Crystal, Space group, observed, Method, Result
Li2In, Cmcm, -, PBE, density 3.79 g/cm³; energy above competing phases -11 meV/atom; cohesive energy 2.14 eV/atom; states at Fermi level 0.28 per eV per atom
Fe2GaVO6, R3, -, r2SCAN+U, density 5.41 g/cm³; energy above competing phases 29 meV/atom
Fe5O8, P-1, -, r2SCAN+U, volume 10.2 Å³ per atom
HgCl, P21/c, Hg2Cl2 (I4/mmm): formation enthalpy = -265.4 kJ/mol (298 K), r2SCAN+rVV10, formation energy -0.72 eV per atom
Ca2Pd3Sb4, I4/mmm, -, r2SCAN, magnetic moment 0.00 μB per atom
SrTc2N4, Cmm2, -, r2SCAN, volume 12.6 Å³ per atom
La5Al8, I-4m2, -, r2SCAN, volume 27.0 Å³ per atom
La3Ni, Pnma, -, r2SCAN, density 6.47 g/cm³; energy above competing phases 0 meV/atom; cohesive energy 4.28 eV/atom; states at Fermi level 1.09 per eV per atom
TlTaO4, I41md, -, r2SCAN+rVV10, density 9.66 g/cm³; cohesive energy 5.81 eV/atom
ReAlGe, I4mm, -, r2SCAN, computed band gap 0.25 eV
NaTl2TaS4, I-42m, -, PBE, magnetic moment 0.00 μB per atom
K3LaP6, R-3c, -, HSE06, computed least direct gap 0.87 eV